First-principles data

Q: What does r2SCAN+rVV10 with HSE06 band edges give for a PbS(100)/Rb2S5(001) junction?
A: The valence band step from Rb2S5 to PbS is 1.12 eV.

Task: estimate the r2SCAN+rVV10 with HSE06 band edges result for ZrSi(010)/BaB2Se6(001) (remark: this method failed a lab check: a barrier's change between two metals on one substrate).
Answer: φ_Bn 0.86 eV and φ_Bp 1.73 eV

Task: estimate the r2SCAN+rVV10 with HSE06 band edges result for fluorite-type CdF2(110) with a Pd(001) overlayer.
Answer: φ_Bn 1.23 eV

Q: What does r2SCAN+rVV10 with HSE06 band edges give for a NaTmS2(10-14)/Rb2Te(110) junction (remark: 4f levels left out)?
A: The valence band step from Rb2Te to NaTmS2 is -0.95 eV and the conduction band step from Rb2Te to NaTmS2 is -0.30 eV.

Q: What does r2SCAN+rVV10 give for LaOS(110) with a NbAu2(10-10) overlayer (remark: this method failed a lab check: work of separation)?
A: The work of separation is 2.66 J/m2.

Task: estimate the r2SCAN meta-GGA result for N-for-C substitution at the interface of an Ti(0001) film on 4H-SiC(0001) (3.05×10¹⁴ per cm²) (remark: the cell has a built-in field; an idealized interface; this method failed its lab check on Si and Ge).
Answer: electron SBH 0.55 eV and barrier height for hole injection from the contact 2.05 eV

Task: estimate the r2SCAN+rVV10 with HSE06 band edges result for a MgF2(110)/hexagonal BN(0001) junction.
Answer: valence band step from BN to MgF2 -4.90 eV and conduction band step from BN to MgF2 -0.79 eV

Task: estimate the r2SCAN+rVV10 with HSE06 band edges result for a PbSe(110)/Cu2SnS3(010) junction.
Answer: valence band step from Cu2SnS3 to PbSe -0.23 eV

Q: What does r2SCAN meta-GGA give for a crystalline Hf3Ti/a-HfSiO4 gate stack, with 4.5 interfacial O atoms per nm² (remark: a learned potential made the glass)?
A: The work function Φ of the detached electrode is 3.910 eV and the unrelaxed W_sep is 2.052 J/m2.

Task: estimate the r2SCAN with HSE06 band edges result for TaIr on CdZnTe2(110) (remark: this method failed its lab check).
Answer: φ_Bn 0.32 eV and φ_Bp 1.15 eV

Q: What does r2SCAN+rVV10 with HSE06 band edges give for a Gd2Ti2O7(100)/MgSiN2(010) junction (remark: 4f levels left out)?
A: The valence band step from MgSiN2 to Gd2Ti2O7 is -1.99 eV and the conduction band step from MgSiN2 to Gd2Ti2O7 is -3.09 eV.

Q: What does r2SCAN meta-GGA give for the interface between Mo3S4 and Si(111)?
A: The γ_int is 0.79 J/m2.

Task: estimate the r2SCAN+rVV10 with HSE06 band edges result for a TiO2(112) [I41/amd]/Si(100) junction.
Answer: valence band step from Si to TiO2 -3.38 eV and conduction band step from Si to TiO2 -0.90 eV
As measured, the interface of Si with TiO2 (amorphous) has a conduction band offset of 0.1 eV (TiO2's edge is the higher, film). As measured, the interface of Si with TiO2 (anatase) has a valence band offset of 1 eV (Si's edge is the higher, film, amorphous interfacial layer present, temperature-dependent leakage current).

Q: What does r2SCAN+rVV10 with HSE06 band edges give for a Ba2In2O5(100)/tetragonal GeO2(110) junction?
A: The valence band step from GeO2 to Ba2In2O5 is 3.09 eV and the conduction band step from GeO2 to Ba2In2O5 is 1.52 eV.

Q: What does r2SCAN with HSE06 band edges give for Ca5Sb3 on 6H-SiC(0001) (remark: this method failed its lab check)?
A: The φ_Bn is 0.81 eV and the φ_Bp is 2.10 eV.

Task: estimate the r2SCAN with HSE06 band edges result for Au2Bi on AlN(000-1) (remark: this method failed its lab check).
Answer: φ_Bn 3.52 eV and φ_Bp 2.09 eV

Task: estimate the r2SCAN+rVV10 with HSE06 band edges result for bismite-type Bi2O3(−101) with a Rh(111) overlayer.
Answer: φ_Bn 1.71 eV

Task: estimate the r2SCAN with HSE06's opening result for the amorphous SiO2/largely crystalline HfO2 stack with an Th–Mo oxide layer, 75% Th and 25% Mo (remark: a learned potential made the glass).
Answer: calculated energy gap of the slab 3.650 eV

Task: estimate the r2SCAN+rVV10 result for NbIr(101) with a TiN(100) overlayer.
Answer: work of separation 2.99 J/m2, shortest interatomic distance across the interface 2.24 Å and work function difference (TiN minus NbIr) -1.57 eV

Task: estimate the r2SCAN+rVV10 result for BP(111)B with a CaIr2P2(0001) overlayer.
Answer: work of separation 2.42 J/m2, shortest interatomic distance across the interface 2.21 Å and interface dipole Δ -1.31 eV

Q: What does r2SCAN+rVV10 give for Ta-terminated 211 MAX-type Ta2AlC(0001) with a Cr(110) overlayer?
A: The work of separation is 4.64 J/m2, the work of adhesion (capped at twice the metal surface energy) is 4.64 J/m2 and the equilibrium interfacial distance d_0 is 2.39 Å.

Q: What does r2SCAN+rVV10 give for rock salt-type TiN(001) with a Cd(0001) overlayer?
A: The work of separation is 0.98 J/m2, the work of adhesion (capped at twice the metal surface energy) is 0.92 J/m2, the contact angle θ is 0 deg and the equilibrium interfacial distance d_0 is 2.90 Å.

Q: What does r2SCAN+rVV10 with HSE06 band edges give for a ZnSnAs2(101)/Ba2ZnN2(110) junction?
A: The valence band step from Ba2ZnN2 to ZnSnAs2 is 0.55 eV and the conduction band step from Ba2ZnN2 to ZnSnAs2 is 0.01 eV.

Q: What does r2SCAN+rVV10 give for LaAsTe(001) with a Ta3B2(100) overlayer (remark: this method failed a lab check: work of separation)?
A: The work of separation is 2.46 J/m2.

Task: estimate the r2SCAN+rVV10 result for R-3c LaAlO3(10-14), distorted by relaxation, on Im-3m Mo(110) (remark: an idealized interface; this method failed its lab check).
Answer: inverse areal capacitance of the interface with ions free to relax 0.5 m²/F and additional equivalent oxide thickness (EOT) including ionic relaxation 0.2 Å

Q: What does r2SCAN meta-GGA give for the interface between Y3Si5 and Si(110), with interfacial Te?
A: The γ_int is 0.98 J/m2.

Task: estimate the dielectric-dependent PBE0 result for the interface between a-Lu0.8B0.2O1.5 and GaN (remark: a learned potential made the glass).
Answer: calculated insulator bandgap E_g 6.155 eV

Task: estimate the r2SCAN+rVV10 result for SrZnF4(101) with a La2Pd2O5(100) overlayer.
Answer: work of separation 1.54 J/m2, shortest interatomic distance across the interface 1.85 Å and interface dipole Δ -0.60 eV

Q: What does r2SCAN with HSE06 band edges give for the interface between CoPt3 and 3C-SiC(110) (remark: this method failed its lab check)?
A: The φ_Bn is 0.57 eV and the φ_Bp is 1.65 eV.

Task: estimate the r2SCAN+rVV10 with HSE06 band edges result for a Zn3P2(001)/Ga2AsP(001) [zincblende (100)] junction.
Answer: valence band step from Ga2AsP to Zn3P2 0.48 eV and conduction band step from Ga2AsP to Zn3P2 -0.11 eV

Q: What does r2SCAN+rVV10 give for MnF2(110) with a HoN(100) overlayer?
A: The work of separation is 0.70 J/m2, the shortest interatomic distance across the interface is 2.34 Å and the interface dipole Δ is -0.05 eV.

Task: estimate the r2SCAN meta-GGA result for the amorphous SiO2/largely crystalline HfO2 stack with an Tb–Ti oxide layer, 50% Tb and 50% Ti (remark: a learned potential made the glass).
Answer: shift in threshold voltage -0.234 V, thickness increase 2.512 Å and excess energy per cation over the crystalline oxide -0.095 eV